Simulation summary

Within r²SCAN+rVV10, bis(cyclopentadienyl)dihydridomolybdenum adsorbed on a full inhibitor layer of aniline (bound by aniline → C6H6N* + ½ H2; 2.0 per nm²), less one molecule per cell, on bare W(110) (1.48 nm² cell) is found to have a shortest distance from the molecule's C to the surface's W of 2.12 angstrom, a shortest distance from the molecule's Mo to the surface's W of 2.66 angstrom, a height of the precursor's Mo relative to the undisturbed layer's topmost non-H atom of -0.1 angstrom and a net Bader charge of the adsorbed molecule of -1.94 e.